Relaxed structures from a DFT study of these cases, among others:
- the reaction Fe* + F* + HBr(g) → FeBr* + HF(g) at a top Fe atom (originally bonded to 5 F) on FeF3(01-12) at its fivefold site
- the reaction FeBr* + 2 F* → Fe vacancy + FeF2Br(g) at a top Fe atom (originally bonded to 5 F) on FeF3(01-12) at its fivefold site
- the reaction Fe* + 3 F* → Fe vacancy + FeF3(g) at a top Fe atom (originally bonded to 5 F) on FeF3(01-12) at its fivefold site
- the reaction Fe* + 3 F* + HBr(g) → Fe vacancy + FeF2Br(g) + HF(g) at a top Fe atom (originally bonded to 5 F) on FeF3(01-12) at its fivefold site
- the vacancy left by removing a top Fe atom (originally bonded to 5 F) and 3 F on FeF3(01-12) at its fivefold site
- the etch reaction FeF3(s) + HBr(g) → FeF2Br(g) + HF(g) of bulk FeF3 (R-3c)
- the reaction Fe* + F* + SiBr4(g) → FeBr* + SiFBr3(g) at a top Fe atom (originally bonded to 5 F) on FeF3(01-12) at its fivefold site
- the reaction Fe* + 3 F* + SiBr4(g) → Fe vacancy + FeF2Br(g) + SiFBr3(g) at a top Fe atom (originally bonded to 5 F) on FeF3(01-12) at its fivefold site

They can include metastable forms and reference structures, such as a clean host or a free molecule. Learned potentials proposed many of the starting structures, and made any amorphous part.

A slab (87 F and 29 Fe atoms, net moment 5 μB), relaxed in r2SCAN+rVV10 with the first 35 atoms held:
116
Lattice="11.2976 0 0 0.6226 11.7388 0 0 0 30" pbc="T T F"
F 10.87 0.518 6
F 6.476 2.865 6
F 2.081 5.213 6
F 8.985 7.561 6
F 4.59 9.909 6
F 7.945 0.934 7.412
F 1.896 1.211 7.366
F 3.55 3.282 7.412
F 8.799 3.559 7.366
F 10.453 5.63 7.413
F 4.404 5.906 7.366
F 6.058 7.978 7.412
F 11.307 8.254 7.366
F 1.664 10.325 7.412
F 6.913 10.602 7.366
Fe 0.173 0.32 7.643
Fe 7.076 2.668 7.643
Fe 2.681 5.016 7.643
Fe 9.584 7.363 7.643
Fe 5.19 9.711 7.643
Fe 3.586 1.542 8.136
Fe 10.489 3.89 8.136
Fe 6.094 6.238 8.136
Fe 1.7 8.586 8.136
Fe 8.603 10.933 8.136
F 5.468 1.692 8.249
F 1.074 4.04 8.248
F 7.977 6.388 8.249
F 3.582 8.736 8.249
F 10.486 11.083 8.249
F 10.709 2.02 8.266
F 6.314 4.368 8.265
F 1.92 6.716 8.266
F 8.823 9.063 8.266
F 4.428 11.411 8.266
F 7.654 2.517 9.593
F 3.23 4.898 9.634
F 10.107 7.263 9.632
F 5.832 9.533 9.569
F 0.664 0.218 9.695
F 5.533 6.735 9.826
F 1.224 9.034 9.85
F 3.122 1.878 9.877
F 9.981 4.3 9.853
F 8.084 11.322 9.875
F 7.091 4.859 10.987
F 7.786 7.461 11.049
F 5.309 2.713 11.074
F 0.912 5.105 11.089
F 2.742 7.185 11.063
F 4.594 0.055 11.234
F 0.178 2.463 11.198
F 9.578 9.547 11.191
F 3.506 9.753 11.231
F 9.706 0.378 11.276
Fe 5.385 9.916 11.306
Fe 7.197 2.957 11.36
Fe 9.681 7.628 11.447
Fe 2.788 5.279 11.453
Fe 0.324 0.581 11.561
Fe 6.252 6.467 11.618
Fe 10.653 4.129 11.706
Fe 1.859 8.768 11.68
Fe 8.737 11.188 11.731
Fe 3.77 1.772 11.764
F 2.821 3.418 11.928
F 4.661 5.501 11.946
F 11.551 7.747 11.904
F 2.187 0.746 12.02
F 7.225 1.131 11.981
F 9.01 3.144 11.972
F 9.71 5.787 11.981
F 1.027 10.435 11.982
F 5.419 8.169 12.081
F 7.082 10.205 12.088
F 6.689 3.476 13.19
F 2.435 5.8 13.315
F 9.1 8.029 13.286
F 11.334 4.06 13.421
F 6.863 6.269 13.411
F 11.318 0.799 13.476
F 4.412 1.552 13.503
F 2.474 8.656 13.466
F 9.081 11.121 13.579
F 4.007 4.005 14.134
F 11.286 9.087 14.078
F 8.979 4.26 14.523
F 2.104 1.998 14.705
F 10.732 6.386 14.655
F 8.265 1.703 14.875
Fe 7.374 3.365 14.916
Fe 9.893 8.038 15.044
Fe 3.073 5.358 15.114
F 6.208 8.495 15.098
Fe 6.583 6.775 15.22
Fe 1.536 8.843 15.161
Fe 3.921 2.347 15.325
Fe 10.771 4.499 15.317
F 1.943 10.624 15.327
Fe 0.619 0.954 15.391
F 4.739 6.279 15.379
Fe 9.051 11.561 15.461
F 5.852 2.583 15.631
F 10.91 2.599 15.556
F 1.332 4.839 15.622
F 2.426 7.253 15.637
F 9.095 9.64 15.674
F 10.229 0.007 15.847
F 6.888 4.962 15.846
F 8.392 7.095 15.775
F 3.951 0.878 16.287
F 11.389 8.342 16.332
F 3.509 3.931 16.423
F 7.231 0.076 16.709
F 10.1 4.901 16.903
F 1.185 0.948 17.055

A slab (87 F and 29 Fe atoms, net moment 5 μB), relaxed in r2SCAN+rVV10 with the first 35 atoms held:
116
Lattice="11.2976 0 0 0.6226 11.7388 0 0 0 30" pbc="T T F"
F 10.87 0.518 6
F 6.476 2.865 6
F 2.081 5.213 6
F 8.985 7.561 6
F 4.59 9.909 6
F 7.945 0.934 7.412
F 1.896 1.211 7.366
F 3.55 3.282 7.412
F 8.799 3.559 7.366
F 10.453 5.63 7.413
F 4.404 5.906 7.366
F 6.058 7.978 7.412
F 11.307 8.254 7.366
F 1.664 10.325 7.412
F 6.913 10.602 7.366
Fe 0.173 0.32 7.643
Fe 7.076 2.668 7.643
Fe 2.681 5.016 7.643
Fe 9.584 7.363 7.643
Fe 5.19 9.711 7.643
Fe 3.586 1.542 8.136
Fe 10.489 3.89 8.136
Fe 6.094 6.238 8.136
Fe 1.7 8.586 8.136
Fe 8.603 10.933 8.136
F 5.468 1.692 8.249
F 1.074 4.04 8.248
F 7.977 6.388 8.249
F 3.582 8.736 8.249
F 10.486 11.083 8.249
F 10.709 2.02 8.266
F 6.314 4.368 8.265
F 1.92 6.716 8.266
F 8.823 9.063 8.266
F 4.428 11.411 8.266
F 0.747 0.172 9.609
F 7.696 2.524 9.596
F 3.22 4.878 9.634
F 10.177 7.224 9.617
F 5.727 9.592 9.622
F 3.029 1.998 9.837
F 5.599 6.668 9.85
F 10.011 4.302 9.877
F 1.133 8.966 9.856
F 8.094 11.388 9.851
F 4.614 0.167 10.937
F 3.386 9.734 10.974
F 9.716 0.371 11.123
F 0.201 2.48 11.122
F 5.354 2.721 11.055
F 7.171 4.853 11.053
F 0.956 5.048 11.138
F 7.865 7.416 11.083
F 9.627 9.549 11.109
F 2.707 7.15 11.173
Fe 0.312 0.58 11.377
Fe 7.235 2.964 11.35
Fe 9.739 7.641 11.387
Fe 2.85 5.241 11.457
Fe 5.271 10.002 11.477
Fe 3.787 1.718 11.617
Fe 10.687 4.128 11.742
Fe 6.281 6.476 11.69
Fe 1.889 8.818 11.666
Fe 8.738 11.172 11.678
F 4.72 5.374 11.883
F 2.133 0.79 11.989
F 7.306 1.143 12.021
F 9.045 3.169 12.042
F 2.95 3.389 12.048
F 9.827 5.822 12.044
F 5.417 8.123 11.989
F 7.163 10.196 11.988
F 0.997 10.505 12.019
F 11.54 7.876 12.055
F 4.731 10.495 13.119
F 6.721 3.455 13.223
F 11.05 1.06 13.264
F 2.385 5.619 13.325
F 9.19 8.125 13.263
F 4.495 1.51 13.391
F 11.29 3.998 13.53
F 6.947 6.346 13.469
F 2.446 8.76 13.484
F 9.227 11.028 13.539
F 4.569 6.596 14.11
F 2.159 1.873 14.592
F 8.358 1.587 14.787
F 1.984 11.04 14.757
Fe 0.538 0.981 14.922
Fe 7.422 3.245 14.915
F 3.921 3.904 14.945
F 9.099 4.073 14.929
F 10.694 6.331 14.903
Fe 9.636 7.884 15.027
Fe 3.157 5.699 15.088
F 11.359 8.835 15.091
Fe 4.047 2.041 15.154
Fe 6.138 6.641 15.277
Fe 1.916 9.151 15.298
Fe 9.149 11.472 15.41
Fe 10.975 4.464 15.475
F 5.93 2.255 15.561
F 2.307 7.313 15.626
F 1.575 4.779 15.717
F 6.704 4.796 15.693
F 8.176 6.976 15.709
F 5.978 8.355 15.652
F 9.049 9.56 15.715
F 10.364 0.011 15.777
F 11.22 2.517 15.793
F 4.565 6.013 16.393
F 3.653 1.128 16.599
F 7.442 0.077 16.741
F 2.217 9.642 16.954
F 10.481 4.805 17.135

A molecule (1 Br, 2 F and 1 Fe atoms, net moment 5 μB), relaxed in r2SCAN+rVV10:
4
pbc="F F F"
Fe -0.059 0.109 0.016
F -1.574 0.415 -0.81
F 0.625 1.346 1.052
Br 1.007 -1.869 -0.258

A slab (87 F and 29 Fe atoms, net moment 5 μB), relaxed in r2SCAN+rVV10 with the first 35 atoms held:
116
Lattice="11.2976 0 0 0.6226 11.7388 0 0 0 30" pbc="T T F"
F 10.87 0.518 6
F 6.476 2.865 6
F 2.081 5.213 6
F 8.985 7.561 6
F 4.59 9.909 6
F 7.945 0.934 7.412
F 1.896 1.211 7.366
F 3.55 3.282 7.412
F 8.799 3.559 7.366
F 10.453 5.63 7.413
F 4.404 5.906 7.366
F 6.058 7.978 7.412
F 11.307 8.254 7.366
F 1.664 10.325 7.412
F 6.913 10.602 7.366
Fe 0.173 0.32 7.643
Fe 7.076 2.668 7.643
Fe 2.681 5.016 7.643
Fe 9.584 7.363 7.643
Fe 5.19 9.711 7.643
Fe 3.586 1.542 8.136
Fe 10.489 3.89 8.136
Fe 6.094 6.238 8.136
Fe 1.7 8.586 8.136
Fe 8.603 10.933 8.136
F 5.468 1.692 8.249
F 1.074 4.04 8.248
F 7.977 6.388 8.249
F 3.582 8.736 8.249
F 10.486 11.083 8.249
F 10.709 2.02 8.266
F 6.314 4.368 8.265
F 1.92 6.716 8.266
F 8.823 9.063 8.266
F 4.428 11.411 8.266
F 0.754 0.195 9.626
F 7.628 2.537 9.614
F 3.244 4.908 9.589
F 10.139 7.233 9.631
F 5.714 9.627 9.711
F 9.955 4.316 9.846
F 1.123 9.048 9.828
F 3.088 1.867 9.874
F 5.62 6.65 9.861
F 8.061 11.299 9.855
F 2.675 7.225 10.975
F 9.729 0.372 11.094
F 0.201 2.495 11.093
F 5.318 2.711 11.126
F 7.104 4.805 11.114
F 0.891 5.109 11.067
F 7.822 7.423 11.144
F 9.608 9.521 11.077
F 3.412 9.801 11.083
F 4.597 0.129 11.338
Fe 0.31 0.603 11.406
Fe 7.211 2.924 11.42
Fe 2.781 5.346 11.374
Fe 9.709 7.625 11.424
Fe 5.292 9.954 11.541
Fe 1.841 8.839 11.635
Fe 3.744 1.8 11.723
Fe 10.65 4.132 11.684
Fe 6.274 6.429 11.727
Fe 8.771 11.133 11.667
F 2.864 3.482 11.825
F 7.308 1.072 11.884
F 4.616 5.498 11.94
F 9.039 3.128 11.971
F 9.759 5.805 12.005
F 11.53 7.857 12.014
F 5.381 8.091 12.005
F 0.988 10.51 12.007
F 2.126 0.827 12.067
F 7.154 10.197 12.116
F 2.298 5.841 13.215
F 11.216 1.061 13.317
F 6.725 3.173 13.342
F 9.211 8.139 13.302
F 2.504 8.579 13.368
F 4.65 10.122 13.426
F 9.538 11.076 13.429
F 11.167 4.015 13.473
F 6.859 6.155 13.494
F 4.203 1.804 13.584
F 2.446 3.547 14.257
F 7.026 0.758 14.364
F 4.571 5.196 14.611
F 9.042 3.031 14.727
F 5.347 7.865 14.71
F 1.961 10.809 14.697
F 9.744 5.877 14.829
Fe 3.787 8.943 14.755
Fe 0.618 0.68 15.011
Fe 2.681 5.413 15.043
Fe 7.227 2.64 15.106
Fe 9.331 7.723 15.119
Fe 9.032 11.52 15.231
Fe 3.64 2.551 15.29
Fe 10.56 4.165 15.377
Fe 6.107 6.161 15.395
F 2.938 7.224 15.484
F 0.192 2.422 15.643
F 8.639 9.771 15.595
F 2.436 1.194 15.689
F 7.007 4.436 15.691
F 0.915 5.194 15.669
F 10.869 11.729 15.683
F 5.425 2.349 15.843
F 7.701 7.207 15.869
F 10.842 8.227 15.857
F 3.946 9.837 16.252
F 8.04 1.293 16.386
F 3.283 4.025 16.435
F 9.914 4.246 17.015
F 5.333 6.254 16.977

A slab (87 F and 29 Fe atoms, net moment 5 μB), relaxed in r2SCAN+rVV10 with the first 35 atoms held:
116
Lattice="11.2976 0 0 0.6226 11.7388 0 0 0 30" pbc="T T F"
F 10.87 0.518 6
F 6.476 2.865 6
F 2.081 5.213 6
F 8.985 7.561 6
F 4.59 9.909 6
F 7.945 0.934 7.412
F 1.896 1.211 7.366
F 3.55 3.282 7.412
F 8.799 3.559 7.366
F 10.453 5.63 7.413
F 4.404 5.906 7.366
F 6.058 7.978 7.412
F 11.307 8.254 7.366
F 1.664 10.325 7.412
F 6.913 10.602 7.366
Fe 0.173 0.32 7.643
Fe 7.076 2.668 7.643
Fe 2.681 5.016 7.643
Fe 9.584 7.363 7.643
Fe 5.19 9.711 7.643
Fe 3.586 1.542 8.136
Fe 10.489 3.89 8.136
Fe 6.094 6.238 8.136
Fe 1.7 8.586 8.136
Fe 8.603 10.933 8.136
F 5.468 1.692 8.249
F 1.074 4.04 8.248
F 7.977 6.388 8.249
F 3.582 8.736 8.249
F 10.486 11.083 8.249
F 10.709 2.02 8.266
F 6.314 4.368 8.265
F 1.92 6.716 8.266
F 8.823 9.063 8.266
F 4.428 11.411 8.266
F 0.729 0.19 9.625
F 7.675 2.52 9.598
F 3.265 4.86 9.609
F 10.166 7.226 9.603
F 5.735 9.596 9.648
F 1.13 9.027 9.832
F 8.043 11.366 9.843
F 3.1 1.965 9.869
F 10.011 4.294 9.871
F 5.589 6.654 9.854
F 7.126 4.84 11.045
F 2.695 7.179 11.028
F 3.402 9.777 10.992
F 9.697 0.357 11.108
F 0.197 2.484 11.115
F 5.338 2.717 11.093
F 0.957 5.058 11.115
F 7.835 7.434 11.072
F 9.587 9.542 11.054
F 4.587 0.135 11.17
Fe 0.292 0.59 11.413
Fe 7.231 2.951 11.364
Fe 2.841 5.292 11.383
Fe 9.722 7.638 11.383
Fe 5.269 9.966 11.453
Fe 1.859 8.823 11.639
Fe 3.768 1.776 11.72
Fe 10.688 4.122 11.748
Fe 6.298 6.462 11.706
Fe 8.727 11.155 11.657
F 2.127 0.821 11.992
F 7.296 1.123 11.998
F 9.041 3.16 12.019
F 4.662 5.486 11.978
F 9.809 5.808 11.993
F 11.553 7.848 11.981
F 5.361 8.114 11.99
F 7.106 10.201 12.031
F 1.012 10.499 12.017
F 2.925 3.468 12.059
F 6.73 3.448 13.223
F 9.253 8.106 13.229
F 11.054 1.023 13.278
F 2.364 5.802 13.252
F 4.639 10.283 13.301
F 2.608 8.662 13.354
F 4.42 1.665 13.512
F 11.303 3.987 13.515
F 6.907 6.329 13.466
F 9.251 10.954 13.472
F 2.219 1.176 14.691
Fe 3.892 9.136 14.716
F 7.621 1.242 14.832
F 4.738 5.642 14.808
F 9.898 5.812 14.84
F 5.564 8.249 14.76
Fe 7.298 3.101 14.945
Fe 0.388 0.708 15.015
F 9.165 3.256 14.959
Fe 2.861 5.694 15.028
Fe 9.846 7.719 14.966
F 11.617 7.793 14.986
F 1.386 10.71 15.005
F 3.115 3.763 15.219
Fe 3.807 2.017 15.349
Fe 6.382 6.59 15.447
Fe 8.967 11.24 15.352
Fe 10.798 4.232 15.504
F 3.099 7.49 15.546
F 9.714 9.516 15.648
F 5.609 2.655 15.675
F 7.171 4.812 15.696
F 1.179 5.267 15.734
F 8.083 7.446 15.707
F 0.303 2.473 15.761
F 9.942 0.388 15.855
F 3.904 10.314 16.005
F 7.5 10.913 16.261
F 3.6 1.423 16.98
F 5.707 6.726 17.071
F 10.279 4.454 17.176

A slab (87 F and 29 Fe atoms, net moment 5 μB), relaxed in r2SCAN+rVV10 with the first 35 atoms held:
116
Lattice="11.2976 0 0 0.6226 11.7388 0 0 0 30" pbc="T T F"
F 10.87 0.518 6
F 6.476 2.865 6
F 2.081 5.213 6
F 8.985 7.561 6
F 4.59 9.909 6
F 7.945 0.934 7.412
F 1.896 1.211 7.366
F 3.55 3.282 7.412
F 8.799 3.559 7.366
F 10.453 5.63 7.413
F 4.404 5.906 7.366
F 6.058 7.978 7.412
F 11.307 8.254 7.366
F 1.664 10.325 7.412
F 6.913 10.602 7.366
Fe 0.173 0.32 7.643
Fe 7.076 2.668 7.643
Fe 2.681 5.016 7.643
Fe 9.584 7.363 7.643
Fe 5.19 9.711 7.643
Fe 3.586 1.542 8.136
Fe 10.489 3.89 8.136
Fe 6.094 6.238 8.136
Fe 1.7 8.586 8.136
Fe 8.603 10.933 8.136
F 5.468 1.692 8.249
F 1.074 4.04 8.248
F 7.977 6.388 8.249
F 3.582 8.736 8.249
F 10.486 11.083 8.249
F 10.709 2.02 8.266
F 6.314 4.368 8.265
F 1.92 6.716 8.266
F 8.823 9.063 8.266
F 4.428 11.411 8.266
F 0.746 0.192 9.631
F 7.663 2.506 9.601
F 3.244 4.901 9.585
F 10.145 7.232 9.62
F 5.722 9.636 9.689
F 1.108 9.058 9.818
F 3.077 1.877 9.869
F 9.96 4.279 9.858
F 5.606 6.657 9.853
F 8.117 11.333 9.877
F 2.683 7.221 10.933
F 3.409 9.811 11.04
F 0.197 2.479 11.122
F 5.334 2.703 11.083
F 7.104 4.809 11.089
F 0.896 5.087 11.085
F 7.825 7.419 11.113
F 9.601 9.529 11.134
F 9.728 0.384 11.168
F 4.608 0.147 11.3
Fe 0.321 0.586 11.414
Fe 7.222 2.921 11.369
Fe 2.788 5.352 11.369
Fe 9.715 7.622 11.414
Fe 5.281 9.968 11.518
Fe 1.851 8.828 11.611
Fe 3.754 1.807 11.71
Fe 10.654 4.118 11.707
Fe 6.275 6.446 11.712
Fe 8.765 11.147 11.736
F 2.882 3.488 11.822
F 4.623 5.498 11.93
F 7.288 1.102 12.012
F 9.018 3.136 12.012
F 9.767 5.787 11.986
F 11.548 7.84 11.985
F 5.373 8.11 11.982
F 1.001 10.497 12.015
F 2.148 0.822 12.064
F 7.131 10.209 12.104
F 2.301 5.882 13.199
F 11.281 1.009 13.342
F 6.669 3.316 13.269
F 9.238 8.025 13.283
F 2.547 8.572 13.32
F 4.631 10.207 13.389
F 11.143 3.962 13.501
F 6.832 6.233 13.489
F 9.422 11.081 13.516
F 4.23 1.855 13.573
F 2.456 3.609 14.246
F 4.571 5.297 14.602
F 5.303 8.005 14.684
F 2.16 10.758 14.681
Fe 3.719 9.113 14.765
F 7.404 1.021 14.896
F 9.693 5.749 14.857
Fe 0.734 0.634 15.003
Fe 7.17 2.908 14.993
F 9.029 3.047 14.957
Fe 2.697 5.518 15.036
Fe 9.388 7.629 15.11
Fe 3.644 2.631 15.275
Fe 10.639 4.142 15.445
Fe 6.056 6.352 15.396
F 2.912 7.328 15.478
F 8.77 9.488 15.48
Fe 9.173 11.303 15.479
F 0.255 2.37 15.629
F 2.518 1.206 15.675
F 6.98 4.616 15.702
F 0.942 5.242 15.65
F 10.989 8.012 15.74
F 11.056 11.618 15.675
F 5.45 2.491 15.801
F 7.724 7.185 15.887
F 4.026 9.888 16.309
F 3.295 4.098 16.42
F 5.248 6.398 16.962
F 10.13 4.227 17.129
F 8.794 11.695 17.15

A slab (87 F and 29 Fe atoms, net moment 5 μB), relaxed in r2SCAN+rVV10 with the first 35 atoms held:
116
Lattice="11.2976 0 0 0.6226 11.7388 0 0 0 30" pbc="T T F"
F 10.87 0.518 6
F 6.476 2.865 6
F 2.081 5.213 6
F 8.985 7.561 6
F 4.59 9.909 6
F 7.945 0.934 7.412
F 1.896 1.211 7.366
F 3.55 3.282 7.412
F 8.799 3.559 7.366
F 10.453 5.63 7.413
F 4.404 5.906 7.366
F 6.058 7.978 7.412
F 11.307 8.254 7.366
F 1.664 10.325 7.412
F 6.913 10.602 7.366
Fe 0.173 0.32 7.643
Fe 7.076 2.668 7.643
Fe 2.681 5.016 7.643
Fe 9.584 7.363 7.643
Fe 5.19 9.711 7.643
Fe 3.586 1.542 8.136
Fe 10.489 3.89 8.136
Fe 6.094 6.238 8.136
Fe 1.7 8.586 8.136
Fe 8.603 10.933 8.136
F 5.468 1.692 8.249
F 1.074 4.04 8.248
F 7.977 6.388 8.249
F 3.582 8.736 8.249
F 10.486 11.083 8.249
F 10.709 2.02 8.266
F 6.314 4.368 8.265
F 1.92 6.716 8.266
F 8.823 9.063 8.266
F 4.428 11.411 8.266
F 0.746 0.18 9.608
F 7.664 2.493 9.587
F 10.142 7.236 9.641
F 5.775 9.588 9.624
F 3.187 4.895 9.659
F 9.958 4.346 9.843
F 5.574 6.689 9.837
F 1.199 9.037 9.85
F 3.078 1.961 9.866
F 8.086 11.326 9.865
F 9.698 0.355 11.017
F 0.201 2.506 10.954
F 7.138 4.8 11.015
F 3.459 9.786 11.032
F 5.318 2.673 11.129
F 2.746 7.199 11.148
F 7.854 7.387 11.058
F 4.586 0.135 11.184
F 0.944 5.092 11.161
F 9.627 9.515 11.152
Fe 0.267 0.614 11.382
Fe 7.219 2.91 11.351
Fe 5.342 9.96 11.421
Fe 2.823 5.311 11.483
Fe 9.735 7.612 11.464
Fe 6.298 6.43 11.641
Fe 3.717 1.764 11.706
Fe 10.672 4.107 11.651
Fe 1.88 8.857 11.68
Fe 8.794 11.145 11.715
F 4.708 5.366 11.848
F 11.59 7.842 11.947
F 2.083 0.822 12.001
F 7.308 1.103 12.007
F 9.041 3.131 11.969
F 9.824 5.762 12.041
F 5.443 8.105 11.989
F 7.174 10.188 12.026
F 1.003 10.529 12.03
F 2.895 3.458 12.082
F 10.944 1.206 13.14
F 6.708 3.37 13.216
F 9.222 7.971 13.308
F 4.885 10.258 13.305
F 11.325 3.774 13.409
F 2.378 5.785 13.399
F 7.023 6.269 13.392
F 2.697 8.827 13.374
F 9.407 11.096 13.509
F 4.13 1.572 13.575
F 4.685 6.535 14.03
F 11.579 8.019 14.622
Fe 11.073 2.324 14.692
Fe 4.035 9.252 14.709
F 1.675 1.955 14.757
F 9.118 2.981 14.831
F 7.45 1.06 14.907
Fe 7.216 2.957 14.942
F 3.364 4.076 15.149
F 10.091 5.73 15.063
Fe 3.181 5.998 15.137
Fe 9.884 7.732 15.12
Fe 6.313 6.564 15.184
Fe 3.54 2.203 15.294
F 5.712 8.468 15.258
Fe 9.37 11.459 15.47
F 10.353 0.749 15.567
F 5.477 2.581 15.576
F 7.053 4.744 15.557
F 3.11 7.84 15.642
F 9.509 9.58 15.598
F 3.602 10.692 15.628
F 7.972 7.276 15.687
F 11.363 3.547 16.09
F 1.64 5.757 16.257
F 4.856 5.977 16.309
Fe 11.1 5.417 16.669
F 3.345 1.574 16.905
F 10.508 7.237 16.917
F 8.839 11.67 17.132
F 10.654 4.881 18.277

A slab (87 F and 29 Fe atoms, net moment 5 μB), relaxed in r2SCAN+rVV10 with the first 35 atoms held:
116
Lattice="11.2976 0 0 0.6226 11.7388 0 0 0 30" pbc="T T F"
F 10.87 0.518 6
F 6.476 2.865 6
F 2.081 5.213 6
F 8.985 7.561 6
F 4.59 9.909 6
F 7.945 0.934 7.412
F 1.896 1.211 7.366
F 3.55 3.282 7.412
F 8.799 3.559 7.366
F 10.453 5.63 7.413
F 4.404 5.906 7.366
F 6.058 7.978 7.412
F 11.307 8.254 7.366
F 1.664 10.325 7.412
F 6.913 10.602 7.366
Fe 0.173 0.32 7.643
Fe 7.076 2.668 7.643
Fe 2.681 5.016 7.643
Fe 9.584 7.363 7.643
Fe 5.19 9.711 7.643
Fe 3.586 1.542 8.136
Fe 10.489 3.89 8.136
Fe 6.094 6.238 8.136
Fe 1.7 8.586 8.136
Fe 8.603 10.933 8.136
F 5.468 1.692 8.249
F 1.074 4.04 8.248
F 7.977 6.388 8.249
F 3.582 8.736 8.249
F 10.486 11.083 8.249
F 10.709 2.02 8.266
F 6.314 4.368 8.265
F 1.92 6.716 8.266
F 8.823 9.063 8.266
F 4.428 11.411 8.266
F 0.727 0.174 9.618
F 7.65 2.51 9.597
F 3.254 4.881 9.632
F 10.139 7.232 9.635
F 5.767 9.582 9.62
F 9.979 4.344 9.848
F 1.164 9.06 9.83
F 3.069 1.975 9.859
F 5.611 6.653 9.864
F 8.063 11.329 9.858
F 9.681 0.328 11.043
F 0.197 2.482 10.969
F 2.743 7.201 11.049
F 3.436 9.806 10.979
F 4.582 0.152 11.144
F 5.312 2.699 11.147
F 7.112 4.819 11.076
F 0.965 5.073 11.132
F 7.864 7.412 11.142
F 9.614 9.517 11.159
Fe 0.255 0.595 11.4
Fe 7.22 2.927 11.369
Fe 2.846 5.317 11.42
Fe 5.311 9.973 11.41
Fe 9.759 7.606 11.459
Fe 1.892 8.852 11.635
Fe 3.713 1.77 11.697
Fe 10.692 4.095 11.665
Fe 6.303 6.462 11.717
Fe 8.75 11.14 11.698
F 9.056 3.125 11.947
F 11.622 7.829 11.916
F 2.073 0.83 11.994
F 7.29 1.104 12.003
F 4.669 5.488 12.006
F 9.851 5.753 12.044
F 5.372 8.123 12.004
F 7.135 10.176 12.012
F 1.013 10.51 12.045
F 2.911 3.48 12.06
F 10.909 1.146 13.17
F 6.757 3.351 13.238
F 2.388 5.839 13.308
F 9.414 7.981 13.319
F 2.707 8.758 13.334
F 4.785 10.34 13.259
F 11.378 3.732 13.408
F 6.89 6.307 13.483
F 9.233 11.078 13.535
F 4.097 1.577 13.562
F 0.552 7.419 14.593
Fe 11.049 2.288 14.71
F 9.16 2.972 14.748
Fe 4.04 9.225 14.656
F 1.627 1.814 14.782
F 4.73 5.831 14.919
F 5.7 8.357 14.892
Fe 7.234 2.97 14.983
Fe 2.852 5.948 15.103
Fe 10.115 7.665 15.101
F 7.523 1.103 15.166
F 2.997 4.012 15.225
F 10.019 5.623 15.16
Fe 3.494 2.199 15.28
F 10.209 9.582 15.394
F 5.414 2.71 15.489
Fe 6.522 6.6 15.454
Fe 9.417 11.329 15.456
F 8.21 7.479 15.59
F 3.179 7.74 15.591
F 10.286 0.754 15.661
F 7.228 4.717 15.655
F 3.598 10.576 15.685
F 11.388 3.497 16.12
F 1.589 5.707 16.499
Fe 11.007 5.325 16.757
F 3.422 1.477 16.862
F 10.622 7.207 16.936
F 8.593 10.99 16.962
F 5.986 6.697 17.129
F 10.315 4.759 18.26

A slab (87 F and 29 Fe atoms, net moment 5 μB), relaxed in r2SCAN+rVV10 with the first 35 atoms held:
116
Lattice="11.2976 0 0 0.6226 11.7388 0 0 0 30" pbc="T T F"
F 10.87 0.518 6
F 6.476 2.865 6
F 2.081 5.213 6
F 8.985 7.561 6
F 4.59 9.909 6
F 7.945 0.934 7.412
F 1.896 1.211 7.366
F 3.55 3.282 7.412
F 8.799 3.559 7.366
F 10.453 5.63 7.413
F 4.404 5.906 7.366
F 6.058 7.978 7.412
F 11.307 8.254 7.366
F 1.664 10.325 7.412
F 6.913 10.602 7.366
Fe 0.173 0.32 7.643
Fe 7.076 2.668 7.643
Fe 2.681 5.016 7.643
Fe 9.584 7.363 7.643
Fe 5.19 9.711 7.643
Fe 3.586 1.542 8.136
Fe 10.489 3.89 8.136
Fe 6.094 6.238 8.136
Fe 1.7 8.586 8.136
Fe 8.603 10.933 8.136
F 5.468 1.692 8.249
F 1.074 4.04 8.248
F 7.977 6.388 8.249
F 3.582 8.736 8.249
F 10.486 11.083 8.249
F 10.709 2.02 8.266
F 6.314 4.368 8.265
F 1.92 6.716 8.266
F 8.823 9.063 8.266
F 4.428 11.411 8.266
F 0.706 0.234 9.641
F 7.644 2.556 9.635
F 3.256 4.859 9.62
F 10.151 7.222 9.613
F 5.779 9.555 9.583
F 1.141 8.932 9.846
F 3.078 1.996 9.855
F 10.021 4.298 9.878
F 5.578 6.662 9.852
F 8.105 11.356 9.86
F 4.591 0.135 10.963
F 3.401 9.727 11.02
F 0.216 2.501 11.141
F 5.334 2.745 11.134
F 7.133 4.86 11.078
F 0.96 5.06 11.147
F 2.717 7.157 11.076
F 7.834 7.443 11.125
F 9.585 9.537 11.104
F 9.7 0.41 11.255
Fe 5.291 9.98 11.341
Fe 7.231 2.967 11.432
Fe 2.846 5.253 11.411
Fe 9.724 7.637 11.39
Fe 0.311 0.601 11.463
Fe 3.792 1.749 11.673
Fe 6.266 6.477 11.694
Fe 1.865 8.783 11.673
Fe 8.734 11.168 11.72
Fe 10.681 4.127 11.756
F 0.932 10.448 11.836
F 2.178 0.758 11.977
F 7.241 1.118 11.982
F 4.673 5.455 11.979
F 9.782 5.81 12.012
F 11.543 7.807 12.007
F 5.392 8.162 11.966
F 7.079 10.219 11.995
F 9.054 3.158 12.052
F 2.941 3.419 12.079
F 4.635 10.465 13.146
F 11.3 1.132 13.346
F 6.753 3.469 13.291
F 2.451 5.771 13.271
F 9.293 8.098 13.28
F 4.422 1.304 13.424
F 11.261 4.116 13.546
F 6.767 6.309 13.492
F 2.36 8.526 13.501
F 9.125 10.881 13.532
F 1.777 10.833 14.069
F 8.011 1.435 14.549
F 4.549 7.238 14.455
Fe 4.751 11.554 14.668
Fe 3.037 6.122 15.006
Fe 0.581 0.632 15.12
Fe 7.343 3.15 15.058
Fe 9.672 7.945 15.077
F 6.524 11.31 15.09
F 2.596 0.834 15.216
F 9.218 3.631 15.194
F 10.399 6.219 15.187
F 11.471 8.709 15.162
Fe 2.035 9.38 15.279
Fe 6.131 6.503 15.389
Fe 8.792 11.488 15.418
F 10.084 0.147 15.519
Fe 11.019 4.305 15.539
F 4.468 5.102 15.543
F 7.933 7.361 15.524
F 3.884 10.033 15.536
F 1.576 5.062 15.59
F 0.427 2.428 15.662
F 7.043 4.893 15.775
F 9.105 9.608 15.797
F 5.983 2.416 15.923
F 2.448 7.652 16.001
F 1.527 10.824 16.431
F 5.639 7.253 16.904
F 7.777 0.241 17.055
F 10.79 4.479 17.274
